Relaxed structures from a DFT study of atomic C adsorbed on Si-terminated NbSi2(10-12) precovered with 11.7 O per nm²

They can include metastable forms and reference structures, such as a clean host or a free molecule. Learned potentials proposed many of the starting structures, and made any amorphous part.

A slab (Nb27O18Si60), relaxed in rev-vdW-DF2 with the first 45 atoms held:
105
Lattice="14.3393 0 0 -4.658 10.7008 0 0 0 22.5" pbc="T T F"
Si 10.837 1.617 6
Si 6.56 2.243 6.037
Si -0.275 5.184 6
Si 9.787 5.81 6.037
Si 2.952 8.751 6
Si -1.325 9.377 6.037
Si 13.782 0.504 6.487
Si 2.67 4.071 6.487
Si 5.897 7.638 6.487
Nb 8.364 0.541 6.881
Si 4.105 1.081 6.863
Nb 11.592 4.108 6.881
Si 7.332 4.648 6.863
Nb 0.479 7.674 6.881
Si 10.559 8.215 6.863
Nb 0.284 2.986 7.313
Nb 3.511 6.553 7.313
Nb 6.738 10.12 7.313
Nb 1.702 0.082 7.744
Nb 4.929 3.648 7.744
Nb 8.156 7.215 7.744
Si 9.119 3.031 7.763
Si -1.993 6.598 7.763
Si 1.234 10.165 7.763
Si 12.238 1.901 8.138
Si 1.126 5.468 8.138
Si 4.353 9.035 8.138
Si 6.803 2.023 8.588
Si 2.526 2.649 8.626
Si 10.03 5.59 8.588
Si 5.753 6.216 8.626
Si -1.082 9.157 8.588
Si 8.981 9.783 8.626
Si 9.748 0.911 9.076
Si -1.364 4.478 9.076
Si 1.863 8.045 9.076
Nb 4.331 0.947 9.47
Si 0.071 1.487 9.451
Nb 7.558 4.514 9.47
Si 3.298 5.054 9.451
Nb 10.785 8.081 9.47
Si 6.525 8.621 9.451
Nb 10.589 3.393 9.901
Nb -0.523 6.96 9.901
Nb 2.704 10.526 9.901
Nb 11.98 0.476 10.344
Si 5.048 3.426 10.301
Nb 0.868 4.043 10.344
Si 8.275 6.992 10.301
Nb 4.095 7.61 10.344
Si -2.837 10.559 10.301
Si 8.274 2.293 10.704
Si 11.501 5.86 10.704
Si 0.389 9.427 10.705
Si 2.76 2.453 11.27
Si 5.987 6.02 11.27
Si 9.214 9.587 11.27
Si 12.82 2.99 11.369
Si 1.708 6.557 11.369
Si 4.935 10.124 11.369
Si 5.772 1.248 11.54
Si 8.999 4.815 11.54
Si -2.113 8.382 11.54
Nb 0.332 1.263 12.049
Nb 3.559 4.83 12.05
Nb 6.786 8.397 12.049
Si 10.422 2.039 12.091
Si -0.69 5.606 12.091
Si 2.537 9.173 12.091
Nb 3.378 0.162 12.336
Nb 6.605 3.729 12.336
Nb 9.832 7.296 12.336
Nb 7.967 0.996 12.959
Nb 11.194 4.563 12.959
Nb 0.082 8.13 12.959
O 1.651 0.181 13.514
O 4.878 3.748 13.514
O 8.105 7.315 13.514
Si 3.969 2.385 13.762
O 0.367 2.83 13.847
Si 7.197 5.951 13.762
O 3.595 6.396 13.848
Si -3.916 9.519 13.762
O 6.822 9.963 13.847
Si 12.879 0.209 13.931
Si 13.028 2.82 13.943
Si 1.767 3.776 13.93
Si 1.916 6.387 13.942
Si 4.995 7.343 13.931
Si 5.142 9.954 13.943
Si 5.53 0.557 13.975
O 7.688 2.826 13.984
Si 8.757 4.123 13.975
O 10.915 6.393 13.984
Si -2.356 7.691 13.975
O -0.197 9.96 13.984
O 9.145 0.596 14.557
O 12.373 4.163 14.556
O 1.26 7.731 14.556
O 2.764 2.759 14.816
O 5.993 6.327 14.817
O 9.218 9.893 14.816
O 12.527 1.538 14.852
O 1.415 5.106 14.852
O 4.642 8.672 14.852

A slab (Nb27O18Si60), relaxed in rev-vdW-DF2 with the first 45 atoms held:
105
Lattice="14.3393 0 0 -4.658 10.7008 0 0 0 22.5" pbc="T T F"
Si 10.837 1.617 6
Si 6.56 2.243 6.037
Si -0.275 5.184 6
Si 9.787 5.81 6.037
Si 2.952 8.751 6
Si -1.325 9.377 6.037
Si 13.782 0.504 6.487
Si 2.67 4.071 6.487
Si 5.897 7.638 6.487
Nb 8.364 0.541 6.881
Si 4.105 1.081 6.863
Nb 11.592 4.108 6.881
Si 7.332 4.648 6.863
Nb 0.479 7.674 6.881
Si 10.559 8.215 6.863
Nb 0.284 2.986 7.313
Nb 3.511 6.553 7.313
Nb 6.738 10.12 7.313
Nb 1.702 0.082 7.744
Nb 4.929 3.648 7.744
Nb 8.156 7.215 7.744
Si 9.119 3.031 7.763
Si -1.993 6.598 7.763
Si 1.234 10.165 7.763
Si 12.238 1.901 8.138
Si 1.126 5.468 8.138
Si 4.353 9.035 8.138
Si 6.803 2.023 8.588
Si 2.526 2.649 8.626
Si 10.03 5.59 8.588
Si 5.753 6.216 8.626
Si -1.082 9.157 8.588
Si 8.981 9.783 8.626
Si 9.748 0.911 9.076
Si -1.364 4.478 9.076
Si 1.863 8.045 9.076
Nb 4.331 0.947 9.47
Si 0.071 1.487 9.451
Nb 7.558 4.514 9.47
Si 3.298 5.054 9.451
Nb 10.785 8.081 9.47
Si 6.525 8.621 9.451
Nb 10.589 3.393 9.901
Nb -0.523 6.96 9.901
Nb 2.704 10.526 9.901
Si 5.08 3.443 10.304
Si 8.264 6.987 10.297
Nb 4.089 7.633 10.337
Si -2.8 10.562 10.299
Nb 12.002 0.495 10.439
Nb 0.872 4.07 10.353
Si 8.239 2.291 10.698
Si 11.469 5.883 10.713
Si 0.347 9.439 10.715
Si 2.774 2.457 11.184
Si 5.963 6.032 11.238
Si 9.238 9.558 11.167
Si 12.841 3.061 11.263
Si 1.694 6.598 11.26
Si 4.894 10.124 11.269
Si 5.703 1.261 11.606
Si 8.978 4.753 11.654
Si -2.183 8.369 11.655
Nb 0.393 1.36 11.976
Nb 3.562 4.9 11.976
Nb 6.735 8.417 12.038
Si 10.351 1.897 12.057
Si -0.789 5.546 12.082
Si 2.379 9.17 12.117
Nb 9.712 7.296 12.35
Nb 3.309 0.195 12.393
Nb 6.567 3.763 12.384
Nb 7.921 0.958 12.864
Nb 11.208 4.54 12.93
Nb 0.018 8.099 12.94
Si 12.466 0.284 13.279
O 1.5 0.204 13.43
O 4.759 3.768 13.419
O 7.96 7.245 13.449
Si 1.78 3.797 13.703
O 3.513 6.443 13.732
Si 10 9.731 13.666
O 0.432 2.78 13.799
Si 3.845 2.437 13.891
Si -1.289 3.028 13.909
Si 1.814 6.539 13.918
Si 4.889 7.429 13.864
O 6.634 9.918 13.89
Si 7.111 5.901 13.999
O 10.836 6.322 14.043
O -0.105 9.985 13.956
Si 4.911 10.128 14.005
O 7.658 2.716 14.051
Si 5.696 0.468 14.197
Si 8.739 3.918 14.248
Si -2.663 7.71 14.218
O 12.567 1.518 14.413
O 10.259 3.631 14.596
O -1.141 7.628 14.646
O 1.472 5.088 14.705
O 5.829 6.476 14.839
O 4.449 8.741 14.787
O -3.616 8.864 14.93
O 4.866 1.686 14.997
O 8.118 5.164 15.1

A slab (Nb27O18Si60), relaxed in rev-vdW-DF2 with the first 45 atoms held:
105
Lattice="14.3393 0 0 -4.658 10.7008 0 0 0 22.5" pbc="T T F"
Si 10.837 1.617 6
Si 6.56 2.243 6.037
Si -0.275 5.184 6
Si 9.787 5.81 6.037
Si 2.952 8.751 6
Si -1.325 9.377 6.037
Si 13.782 0.504 6.487
Si 2.67 4.071 6.487
Si 5.897 7.638 6.487
Nb 8.364 0.541 6.881
Si 4.105 1.081 6.863
Nb 11.592 4.108 6.881
Si 7.332 4.648 6.863
Nb 0.479 7.674 6.881
Si 10.559 8.215 6.863
Nb 0.284 2.986 7.313
Nb 3.511 6.553 7.313
Nb 6.738 10.12 7.313
Nb 1.702 0.082 7.744
Nb 4.929 3.648 7.744
Nb 8.156 7.215 7.744
Si 9.119 3.031 7.763
Si -1.993 6.598 7.763
Si 1.234 10.165 7.763
Si 12.238 1.901 8.138
Si 1.126 5.468 8.138
Si 4.353 9.035 8.138
Si 6.803 2.023 8.588
Si 2.526 2.649 8.626
Si 10.03 5.59 8.588
Si 5.753 6.216 8.626
Si -1.082 9.157 8.588
Si 8.981 9.783 8.626
Si 9.748 0.911 9.076
Si -1.364 4.478 9.076
Si 1.863 8.045 9.076
Nb 4.331 0.947 9.47
Si 0.071 1.487 9.451
Nb 7.558 4.514 9.47
Si 3.298 5.054 9.451
Nb 10.785 8.081 9.47
Si 6.525 8.621 9.451
Nb 10.589 3.393 9.901
Nb -0.523 6.96 9.901
Nb 2.704 10.526 9.901
Nb 11.977 0.484 10.342
Si 5.059 3.431 10.317
Nb 0.88 4.063 10.335
Si 8.278 6.997 10.305
Nb 4.088 7.605 10.332
Si -2.843 10.567 10.301
Si 8.236 2.296 10.69
Si 11.502 5.877 10.69
Si 0.378 9.428 10.701
Si 12.828 2.991 11.243
Si 5.978 6.025 11.224
Si 2.75 2.462 11.271
Si 9.2 9.59 11.277
Si 1.702 6.56 11.373
Si 4.93 10.096 11.375
Si -2.114 8.394 11.533
Si 5.739 1.235 11.552
Si 9 4.815 11.596
Si 10.357 1.953 12.027
Nb 3.563 4.842 12.043
Nb 0.313 1.279 12.051
Nb 6.781 8.385 12.067
Si 2.518 9.146 12.069
Si -0.778 5.631 12.159
Nb 3.361 0.17 12.332
Nb 6.645 3.726 12.373
Nb 9.832 7.298 12.353
Nb 7.913 0.927 12.912
Nb 11.203 4.587 12.931
Nb 0.083 8.137 12.958
O 1.637 0.196 13.509
O 4.857 3.756 13.499
O 8.114 7.262 13.533
Si 7.073 5.971 13.63
Si 9.059 3.283 13.652
Si 3.981 2.382 13.778
O 0.351 2.849 13.786
O 3.571 6.42 13.848
Si -3.971 9.563 13.768
Si 12.862 0.31 13.94
Si 12.985 2.985 13.88
Si 1.762 3.78 13.889
Si 1.894 6.398 13.934
O 6.818 10.026 13.859
Si 5.5 0.528 14.002
O 11.012 6.393 13.961
Si 4.975 7.354 13.957
Si -2.359 7.756 13.966
O -0.252 9.957 13.998
Si 5.144 9.965 13.964
O 7.571 2.732 14.089
O 9.087 0.574 14.568
O 1.239 7.735 14.567
O 9.993 4.094 14.652
O 12.502 1.678 14.808
O 2.745 2.765 14.792
O 1.39 5.101 14.82
O 5.966 6.32 14.811
O 9.195 9.988 14.84
O 4.648 8.683 14.876

A slab (CNb27O18Si60), relaxed in rev-vdW-DF2 with the first 45 atoms held:
106
Lattice="14.3393 0 0 -4.658 10.7008 0 0 0 22.5" pbc="T T F"
Si 10.837 1.617 6
Si 6.56 2.243 6.037
Si -0.275 5.184 6
Si 9.787 5.81 6.037
Si 2.952 8.751 6
Si -1.325 9.377 6.037
Si 13.782 0.504 6.487
Si 2.67 4.071 6.487
Si 5.897 7.638 6.487
Nb 8.364 0.541 6.881
Si 4.105 1.081 6.863
Nb 11.592 4.108 6.881
Si 7.332 4.648 6.863
Nb 0.479 7.674 6.881
Si 10.559 8.215 6.863
Nb 0.284 2.986 7.313
Nb 3.511 6.553 7.313
Nb 6.738 10.12 7.313
Nb 1.702 0.082 7.744
Nb 4.929 3.648 7.744
Nb 8.156 7.215 7.744
Si 9.119 3.031 7.763
Si -1.993 6.598 7.763
Si 1.234 10.165 7.763
Si 12.238 1.901 8.138
Si 1.126 5.468 8.138
Si 4.353 9.035 8.138
Si 6.803 2.023 8.588
Si 2.526 2.649 8.626
Si 10.03 5.59 8.588
Si 5.753 6.216 8.626
Si -1.082 9.157 8.588
Si 8.981 9.783 8.626
Si 9.748 0.911 9.076
Si -1.364 4.478 9.076
Si 1.863 8.045 9.076
Nb 4.331 0.947 9.47
Si 0.071 1.487 9.451
Nb 7.558 4.514 9.47
Si 3.298 5.054 9.451
Nb 10.785 8.081 9.47
Si 6.525 8.621 9.451
Nb 10.589 3.393 9.901
Nb -0.523 6.96 9.901
Nb 2.704 10.526 9.901
Nb 11.968 0.483 10.331
Si 5.045 3.423 10.307
Nb 0.875 4.041 10.343
Si 8.26 7.006 10.283
Nb 4.098 7.609 10.34
Si -2.842 10.562 10.306
Si 8.274 2.291 10.705
Si 11.471 5.859 10.687
Si 0.391 9.419 10.713
Si 2.753 2.449 11.288
Si 5.979 6.016 11.281
Si 9.187 9.618 11.267
Si 12.825 2.963 11.376
Si 1.74 6.578 11.375
Si 4.938 10.121 11.371
Si 5.781 1.24 11.538
Si 9.032 4.808 11.535
Si -2.145 8.425 11.545
Si -0.696 5.409 11.947
Nb 6.78 8.401 12.048
Nb 0.337 1.26 12.069
Si 10.406 2.06 12.098
Nb 3.572 4.826 12.065
Si 2.553 9.156 12.086
Nb 3.357 0.16 12.347
Nb 6.616 3.725 12.334
Nb 9.805 7.318 12.293
Nb 7.974 0.985 12.964
Nb 11.229 4.576 12.961
Nb 0.085 8.112 13.003
O 1.609 0.047 13.477
O 4.893 3.715 13.515
C -0.964 6.37 13.482
O 8.104 7.295 13.473
Si 3.957 2.371 13.764
Si 7.245 5.915 13.796
O 3.7 6.373 13.847
Si -2.552 7.148 13.836
O 6.874 9.947 13.836
O 0.387 2.876 13.91
Si 8.823 4.126 13.927
Si 5.195 9.93 13.944
Si 12.966 0.142 13.974
Si 5.526 0.534 13.958
Si 13.059 2.73 13.991
O 7.739 2.832 13.976
Si 1.794 3.814 13.98
Si 2.031 6.436 13.987
Si 5.079 7.34 13.968
Si -3.786 9.328 13.981
O -0.192 9.911 13.956
O 9.18 0.575 14.534
O 1.468 7.844 14.52
O 12.271 4.017 14.572
O 2.782 2.765 14.844
O 12.594 1.454 14.919
O 1.509 5.165 14.899
O 6.067 6.326 14.866
O -2.681 8.434 14.902
O 4.699 8.665 14.881
O 9.266 9.827 14.874

A slab (CNb27O18Si60), relaxed in rev-vdW-DF2 with the first 45 atoms held:
106
Lattice="14.3393 0 0 -4.658 10.7008 0 0 0 22.5" pbc="T T F"
Si 10.837 1.617 6
Si 6.56 2.243 6.037
Si -0.275 5.184 6
Si 9.787 5.81 6.037
Si 2.952 8.751 6
Si -1.325 9.377 6.037
Si 13.782 0.504 6.487
Si 2.67 4.071 6.487
Si 5.897 7.638 6.487
Nb 8.364 0.541 6.881
Si 4.105 1.081 6.863
Nb 11.592 4.108 6.881
Si 7.332 4.648 6.863
Nb 0.479 7.674 6.881
Si 10.559 8.215 6.863
Nb 0.284 2.986 7.313
Nb 3.511 6.553 7.313
Nb 6.738 10.12 7.313
Nb 1.702 0.082 7.744
Nb 4.929 3.648 7.744
Nb 8.156 7.215 7.744
Si 9.119 3.031 7.763
Si -1.993 6.598 7.763
Si 1.234 10.165 7.763
Si 12.238 1.901 8.138
Si 1.126 5.468 8.138
Si 4.353 9.035 8.138
Si 6.803 2.023 8.588
Si 2.526 2.649 8.626
Si 10.03 5.59 8.588
Si 5.753 6.216 8.626
Si -1.082 9.157 8.588
Si 8.981 9.783 8.626
Si 9.748 0.911 9.076
Si -1.364 4.478 9.076
Si 1.863 8.045 9.076
Nb 4.331 0.947 9.47
Si 0.071 1.487 9.451
Nb 7.558 4.514 9.47
Si 3.298 5.054 9.451
Nb 10.785 8.081 9.47
Si 6.525 8.621 9.451
Nb 10.589 3.393 9.901
Nb -0.523 6.96 9.901
Nb 2.704 10.526 9.901
Nb 11.973 0.481 10.339
Si 5.038 3.429 10.298
Si 8.278 7.007 10.297
Nb 4.103 7.603 10.328
Si -2.847 10.557 10.298
Nb 0.866 4.052 10.363
Si 8.269 2.29 10.713
Si 11.457 5.866 10.716
Si 0.38 9.428 10.682
Si 2.749 2.454 11.255
Si 5.971 6.02 11.288
Si 9.206 9.604 11.26
Si 12.805 2.966 11.39
Si 1.75 6.593 11.373
Si 4.943 10.103 11.368
Si 5.775 1.272 11.508
Si 8.98 4.792 11.54
Si -2.091 8.386 11.626
Nb 0.323 1.278 12.044
Si -0.749 5.439 11.975
Si 2.574 9.118 12.032
Si 10.399 2.047 12.091
Nb 3.56 4.822 12.072
Nb 6.798 8.391 12.053
Nb 3.372 0.151 12.324
Nb 6.583 3.727 12.327
Nb 9.823 7.321 12.348
Nb 11.135 4.525 12.945
Nb 7.939 0.96 12.962
Nb 0.267 8.221 13.019
O 1.607 0.125 13.432
O 4.874 3.631 13.509
C -0.842 6.517 13.462
O 8.087 7.283 13.479
Si 5.52 0.208 13.69
Si 3.915 2.295 13.708
Si 7.255 5.893 13.822
O 6.883 9.954 13.842
O 0.363 2.902 13.874
O 3.713 6.358 13.861
Si 5.205 9.925 13.936
Si 12.96 0.179 13.954
O 7.656 2.775 13.982
Si 13.027 2.798 13.967
Si 1.787 3.809 13.976
Si 8.753 4.039 13.977
Si 2.047 6.422 14.016
Si -2.371 7.264 13.973
Si 5.089 7.333 13.971
Si -3.769 9.409 13.958
O 10.661 6.279 14.107
O 9.169 0.565 14.517
O 12.285 4.099 14.563
O 1.524 7.849 14.572
O 2.757 2.718 14.804
O 12.569 1.503 14.872
O 1.518 5.151 14.923
O 6.07 6.315 14.876
O -2.599 8.612 14.899
O 4.707 8.663 14.877
O 9.289 9.898 14.868

A slab (CNb27O18Si60), relaxed in rev-vdW-DF2 with the first 45 atoms held:
106
Lattice="14.3393 0 0 -4.658 10.7008 0 0 0 22.5" pbc="T T F"
Si 10.837 1.617 6
Si 6.56 2.243 6.037
Si -0.275 5.184 6
Si 9.787 5.81 6.037
Si 2.952 8.751 6
Si -1.325 9.377 6.037
Si 13.782 0.504 6.487
Si 2.67 4.071 6.487
Si 5.897 7.638 6.487
Nb 8.364 0.541 6.881
Si 4.105 1.081 6.863
Nb 11.592 4.108 6.881
Si 7.332 4.648 6.863
Nb 0.479 7.674 6.881
Si 10.559 8.215 6.863
Nb 0.284 2.986 7.313
Nb 3.511 6.553 7.313
Nb 6.738 10.12 7.313
Nb 1.702 0.082 7.744
Nb 4.929 3.648 7.744
Nb 8.156 7.215 7.744
Si 9.119 3.031 7.763
Si -1.993 6.598 7.763
Si 1.234 10.165 7.763
Si 12.238 1.901 8.138
Si 1.126 5.468 8.138
Si 4.353 9.035 8.138
Si 6.803 2.023 8.588
Si 2.526 2.649 8.626
Si 10.03 5.59 8.588
Si 5.753 6.216 8.626
Si -1.082 9.157 8.588
Si 8.981 9.783 8.626
Si 9.748 0.911 9.076
Si -1.364 4.478 9.076
Si 1.863 8.045 9.076
Nb 4.331 0.947 9.47
Si 0.071 1.487 9.451
Nb 7.558 4.514 9.47
Si 3.298 5.054 9.451
Nb 10.785 8.081 9.47
Si 6.525 8.621 9.451
Nb 10.589 3.393 9.901
Nb -0.523 6.96 9.901
Nb 2.704 10.526 9.901
Nb 11.983 0.476 10.349
Si 5.071 3.43 10.322
Nb 0.863 4.054 10.347
Si 8.29 7.042 10.29
Nb 4.106 7.604 10.338
Si -2.84 10.549 10.307
Si 8.257 2.288 10.708
Si 11.514 5.857 10.717
Si 0.391 9.416 10.707
Si 2.766 2.463 11.271
Si 9.094 4.916 11.319
Si 6.011 6.037 11.274
Si 9.248 9.588 11.269
Si 12.803 2.986 11.389
Si 1.726 6.548 11.375
Si 4.928 10.117 11.352
Si 5.779 1.252 11.542
Si -2.13 8.369 11.539
Nb 0.343 1.282 12.045
Si 10.371 2.038 12.093
Nb 3.599 4.839 12.054
Si -0.714 5.604 12.117
Nb 6.807 8.462 12.05
Si 2.564 9.139 12.073
Nb 3.377 0.162 12.332
Nb 6.664 3.755 12.388
Nb 9.775 7.251 12.422
Nb 7.958 0.918 12.941
Nb 11.141 4.583 13.02
Nb 0.068 8.098 12.954
C 8.651 5.008 13.112
O 1.656 0.196 13.508
O 4.926 3.676 13.466
Si 7.322 6.237 13.498
O 8.112 7.688 13.643
Si 3.996 2.332 13.77
O 0.443 2.839 13.835
Si -3.903 9.534 13.776
O 6.811 10.076 13.813
Si 12.896 0.272 13.926
Si -1.233 2.861 13.908
Si 1.835 3.792 13.934
Si 1.98 6.392 13.927
O 3.67 6.381 13.886
Si 5.082 7.301 13.94
Si 5.539 0.507 14.001
O 7.629 2.736 14.022
Si -2.348 7.713 13.99
O -0.207 9.93 13.975
Si 5.151 9.928 13.973
O 10.921 6.42 14.064
Si 9.097 3.517 14.346
O -1.838 4.243 14.486
O 1.317 7.745 14.514
O 9.076 0.526 14.602
O 6.159 6.207 14.673
O 12.553 1.615 14.838
O 2.827 2.781 14.833
O 1.469 5.122 14.849
O 9.232 9.957 14.815
O 4.777 8.611 14.906

A slab (Nb27O18Si60), relaxed in rev-vdW-DF2 with the first 45 atoms held:
105
Lattice="14.3393 0 0 -4.658 10.7008 0 0 0 22.5" pbc="T T F"
Si 10.837 1.617 6
Si 6.56 2.243 6.037
Si -0.275 5.184 6
Si 9.787 5.81 6.037
Si 2.952 8.751 6
Si -1.325 9.377 6.037
Si 13.782 0.504 6.487
Si 2.67 4.071 6.487
Si 5.897 7.638 6.487
Nb 8.364 0.541 6.881
Si 4.105 1.081 6.863
Nb 11.592 4.108 6.881
Si 7.332 4.648 6.863
Nb 0.479 7.674 6.881
Si 10.559 8.215 6.863
Nb 0.284 2.986 7.313
Nb 3.511 6.553 7.313
Nb 6.738 10.12 7.313
Nb 1.702 0.082 7.744
Nb 4.929 3.648 7.744
Nb 8.156 7.215 7.744
Si 9.119 3.031 7.763
Si -1.993 6.598 7.763
Si 1.234 10.165 7.763
Si 12.238 1.901 8.138
Si 1.126 5.468 8.138
Si 4.353 9.035 8.138
Si 6.803 2.023 8.588
Si 2.526 2.649 8.626
Si 10.03 5.59 8.588
Si 5.753 6.216 8.626
Si -1.082 9.157 8.588
Si 8.981 9.783 8.626
Si 9.748 0.911 9.076
Si -1.364 4.478 9.076
Si 1.863 8.045 9.076
Nb 4.331 0.947 9.47
Si 0.071 1.487 9.451
Nb 7.558 4.514 9.47
Si 3.298 5.054 9.451
Nb 10.785 8.081 9.47
Si 6.525 8.621 9.451
Nb 10.589 3.393 9.901
Nb -0.523 6.96 9.901
Nb 2.704 10.526 9.901
Nb 11.973 0.485 10.334
Si 5.05 3.425 10.307
Nb 0.875 4.04 10.346
Si 8.268 7.011 10.287
Nb 4.097 7.614 10.345
Si -2.845 10.568 10.298
Si 8.272 2.292 10.705
Si 11.492 5.863 10.695
Si 0.386 9.43 10.698
Si 2.751 2.444 11.278
Si 5.978 6.011 11.274
Si 9.191 9.606 11.273
Si 12.825 2.988 11.37
Si 1.714 6.551 11.364
Si 4.936 10.137 11.365
Si 5.773 1.244 11.545
Si 9.032 4.788 11.537
Si -2.135 8.408 11.55
Nb 6.761 8.402 12.043
Nb 0.329 1.264 12.05
Si 10.41 2.053 12.093
Nb 3.559 4.82 12.051
Si -0.677 5.551 12.068
Si 2.565 9.156 12.076
Nb 3.358 0.158 12.342
Nb 6.622 3.721 12.344
Nb 9.792 7.307 12.296
Nb 0.084 8.122 12.942
Nb 7.966 1.005 12.966
Nb 11.227 4.576 12.967
O 1.613 0.053 13.462
O 4.886 3.738 13.521
O 8.096 7.28 13.468
Si -2.331 7.167 13.649
Si 7.161 5.938 13.743
Si 3.975 2.379 13.772
O 3.59 6.396 13.847
O 6.843 9.945 13.835
Si 12.926 0.163 13.94
O 0.383 2.812 13.877
Si 1.775 3.768 13.944
Si 8.799 4.169 13.944
Si 1.91 6.38 13.93
Si 4.985 7.347 13.936
Si -3.827 9.345 13.92
Si 5.165 9.947 13.94
Si 5.514 0.526 13.968
O 7.75 2.84 13.974
Si 13.045 2.761 13.954
O -0.212 9.923 13.968
O 9.165 0.592 14.544
O 1.249 7.726 14.539
O 12.341 4.091 14.56
O 2.776 2.756 14.832
O 1.409 5.105 14.849
O 5.986 6.335 14.821
O -2.818 8.34 14.794
O 9.239 9.854 14.831
O 12.548 1.487 14.868
O 4.64 8.678 14.855
